DFT results

Compound & Space group & Functional & Density of states at the Fermi level [per eV per atom] \\
\hline
Ta6CoAs2 & P-62m & r2SCAN meta-GGA & 0.79 \\